First-principles data

| Compound | Symmetry | System | measured | Theory | Remark | Result |
|---|---|---|---|---|---|---|
| YSc5N6 | C2/m | O on N's site, site 4i at 0.26 0 0.74, in the growth that favours it most | - | r2SCAN with HSE06 band edges | further charges may be stable; Its formation energy is below zero at every Fermi level, so either the crystal takes up this defect in bulk, or a competing phase that would limit it isn't listed | E_form (EF at midgap) -0.98 eV |
| diamond-cubic Si | - | Cᵢ migration, neutral charge state | - | DFT-HSE06 | - | migration barrier for 3D percolation 0.74 eV |
| InBiTe₂ | #160 | point defect Hᵢ | - | r2SCAN+rVV10 with HSE06 band edges | The perfect crystal gains by a distortion that a defect or a carrier set off in another calculation, so it is probably unstable at 0 K, and these numbers are for the undistorted form | ε(0/-) − Ev 0.00 eV; Ec − ε(0/-) 0.15 eV |
| GaAg₂BO₄ | #82 | - | - | r2SCAN with HSE06 band edges | only lower bounds | p-type pinning energy E_pin(p) − E_VBM 0.08 eV; n-type Fermi-level limit below the conduction band edge 0.53 eV |
| LaMgRh | Pnma | (001) surface, ending in LaMgRh over Mg | - | DFT-r2SCAN | - | surface energy 0.98 J/m2 |
| ZnS | #156 | (112̄0) surface plane, ZnS termination above ZnS, from the bulk band edges | ZnS (phase not stated): electron affinity = 3.9 eV (300 K) | DFT-HSE06 | - | E_vac − E_CBM 3.36 eV |
| rutile GeO₂ | - | As_Ge-N_O pair | - | DFT-r2SCAN | As_Ge–N_O(+6) may not be converged; As_Ge–N_O(+4) has rearranged away from the named sites; As_Ge–N_O(+4) may not be converged; the host may rearrange around As_Ge–N_O(+6) | ε(6+/4+) − Ev -0.84 eV |
| CuAlBr4 | P-42c | interstitial Al | - | r2SCAN+rVV10 with HSE06 band edges | further charges may be stable | number of unpaired spins in charge state +3 0.00; number of unpaired spins in charge state +1 0.00; number of unpaired spins in charge state 0 1; number of unpaired spins in charge state -1 0.00 |
| IrO₃ | #182 | (0001) surface plane, half a layer of O termination above Ir | - | DFT-r2SCAN | - | direction-averaged surface stress (tensile positive) -0.7 N/m |
| Rh₃MgSr₃ | #63 | (100) surface plane, Rh3MgSr3 termination above Rh3MgSr3 | - | DFT-r2SCAN | - | surface energy 1.01 J/m2 |
| cubic V₃Si | - | dilute Au dopant | - | DFT-r2SCAN | it replaces Si | solution energy at the solubility limit -0.08 eV; ΔV on adding the solute 5.3 Å³ per solute atom |
| hP12-WB₂ | #194 | (0001) surface plane, 2 B termination above W | - | DFT-r2SCAN | - | electron work function 6.37 eV |
| Sc₃Se₂S | #71 | (010) surface plane, Sc₃Se₂S termination above Sc₃Se₂S | - | DFT-r2SCAN | - | electron work function 2.93 eV |
| Mg₂PN₃ | #36 | point defect V_Mg | - | r2SCAN with HSE06 band edges | further charges may be stable | zero-phonon line energy E_ZPL for capture of an electron by the defect with charge -1 3.45 eV; E_rel (e⁻ capture at q = -1) 0.96 eV; average phonon energy for electron capture in charge state -1 81 meV; lower-bound Huang-Rhys factor for capture of an electron by the defect with charge -1 11.9; classical barrier height Eb for radiationless electron capture at defect charge -1 1.60 eV; emission maximum assuming radiative electron capture by a center of charge -1 2.48 eV |
| Sr8Cu3In4N5 | Immm | neutral Sr vacancy, site 8l at 0 0.35 0.21, Sr-rich | - | DFT-r2SCAN | - | defect formation energy (no ionic relaxation) 4.03 eV; change in net magnetic moment 0.0 μB |
| In₂O₅P | #2 | (001) surface plane, O termination above In, from the bulk band edges | - | DFT-r2SCAN | - | E_vac − E_VBM 6.46 eV |
| α-AlCaF₅ | - | point defect Fᵢ | - | r2SCAN with HSE06 band edges | - | number of unpaired spins in charge state +1 0.00; number of unpaired spins in charge state 0 1; number of unpaired spins in charge state -1 0.00 |
| Bi₃TeO₉B | #173 | point defect V_B | - | r2SCAN with HSE06 band edges | - | number of unpaired spins in charge state +2 1; number of unpaired spins in charge state +1 0.00; number of unpaired spins in charge state -1 0.00; number of unpaired spins in charge state -3 0.00 |
| SnPdU | #194 | (101̄0) surface plane, PdSn termination above 2 U | - | DFT-r2SCAN | - | surface relaxation Δz of the outer Pd atoms (relative to the slab center, outward positive) -0.22 Å; surface relaxation Δz of the outer Sn atoms (relative to the slab center, outward positive) 0.02 Å |
| Co₂Sr₂O₅ | #46 | neutral point defect V_Sr, Sr-rich | - | r2SCAN+U | - | formation enthalpy 7.62 eV |
| Cu₂TeCl₆ | #148 | - | - | DFT-HSE06 | - | theoretical monolayer energy gap 2.66 eV |
| GeVO₄ | #109 | (100) surface plane, O termination above GeVO₂, from the bulk band edges | - | r2SCAN+U | - | E_vac − E_CBM 5.42 eV |
| Bi2S1.875Se1.125 | Pnma | random alloy | - | DFT-HSE06 | - | theoretical bandgap 1.80 eV |
| ZnAl₀.₇₅Ga₁.₂₅O₄ | #227 | random solid solution | - | DFT-r2SCAN | - | ⟨dNN(Al–O)⟩ 1.92 Å; ⟨dNN(Ga–O)⟩ 1.98 Å |